Calculated properties

r2SCAN+rVV10 run on C7H9BrClNO4 (P-1) finished: average electron effective mass = 4.90 m₀
r2SCAN+rVV10 run on monoclinic K6Br3Cl2F (C2/m) finished: average electron effective mass = 0.44 m₀
r2SCAN+U run on CoGaTeO6 (P42nm) finished: average electron effective mass = 0.97 m₀
r²SCAN run on cubic Ba2PdPoO6 (Fm-3m) finished: average electron effective mass = 0.27 m₀
r²SCAN run on Li3GdP2 (P-3m1) finished: average electron effective mass = 0.37 m₀
r2SCAN+rVV10 run on CuP4Se4I (Cmce) finished: average electron effective mass = 1.60 m₀
r2SCAN+rVV10 run on tetragonal CsNaSb (I4/mmm) finished: average electron effective mass = 0.29 m₀
r2SCAN+rVV10 run on monoclinic Cu(IO3)2·2H2O (P21/c) finished: average electron effective mass = 24.00 m₀
r²SCAN run on hexagonal CdO (P63mc) finished: average electron effective mass = 0.06 m₀ [measured: CdO (Fm-3m): electron mass = 0.3 m_e]
r2SCAN+rVV10 run on orthorhombic Cs8Bi2Te (Immm) finished: average electron effective mass = 0.26 m₀
r²SCAN run on orthorhombic Ba2Y2CuPtO8 (Pnma) finished: average electron effective mass = 31.00 m₀
r²SCAN run on monoclinic CdSe2O5 (C2/c) finished: average electron effective mass = 1.30 m₀
r2SCAN+rVV10 run on tetragonal MnAl2Po4 (I-42m) finished: average electron effective mass = 0.13 m₀
r2SCAN+rVV10 run on monoclinic RbAgHfSeS2 (P21/m) finished: average electron effective mass = 0.68 m₀
r²SCAN run on hexagonal PuF3 (P63/mmc) finished: average electron effective mass = 19.00 m₀
r²SCAN run on monoclinic KLaP2S6 (P21/c) finished: average electron effective mass = 10.00 m₀
r²SCAN run on MgCd3O4 (Cmmm) finished: average electron effective mass = 0.20 m₀
r²SCAN run on jeppeite (K2Ti6O13) finished: average electron effective mass = 7.70 m₀
r2SCAN+rVV10 run on monoclinic NbOCl2 (C2/m) finished: average electron effective mass = 0.94 m₀
r2SCAN+rVV10 run on monoclinic Pt2SnO6 (C2/m) finished: average electron effective mass = 1.10 m₀
r²SCAN run on Pb5Cu(SeO3)4Cl4 (C2/c) finished: average electron effective mass = 14.00 m₀
r2SCAN+rVV10 run on rhombohedral RbBiBe2Cl8 (R-3) finished: average electron effective mass = 4.50 m₀
r2SCAN+rVV10 run on tetragonal Cs2Sr2BiSb (P4mm) finished: average electron effective mass = 0.23 m₀
r2SCAN+U run on KMn(SO4)2 (P-1) finished: average electron effective mass = 10.00 m₀